| Formula | Space group | Case | Theory | Remark | Result |
|---|---|---|---|---|---|
| TaSn2Se6 | P-3m1 | Sc_Sn, 1 in every 8 substituted | rev-vdW-DF2 | doubtful: it includes the strain energy of another functional's geometry | substitution energy -2.93 eV |
| BiSb3Se6 | Cm | - | HSE | doubtful: the step to a band edge, which was taken from another method's bands, may not hold here | calculated band gap 0.00 eV |
| Ta2MoSi6 (001) surface | C222 | film thickness 13.1 Å | PET-MAD-S 1.6 (machine-learned potential) | - | surface energy 2.32 J/m² |
| MgGeTi2O6 | R3 | - | PBE0 | - | calculated band gap 3.29 eV |
| indium monochloride | Cmcm | - | GGA-PBE | - | calculated smallest direct gap 1.351 eV |
| VCrCSi | R3m | - | r²SCAN | - | density of states within about 0.4 eV of the Fermi level 0.493 states/eV per atom; spin polarisation near the Fermi level 0.55 %; largest spin moment on one atom 2.453 μB |
| BST 50/50 | Cm | K_Ba, 1 in every 4 substituted | GGA-PBE | doubtful | net spin moment of the cell 0.415 μB; largest spin moment on one atom 0.032 μB |
| nickel monoaluminide | - | (110) film, film thickness ~10 Å | RPBE | - | density of states within about 0.2 eV of the Fermi level 0.522 states/eV per atom |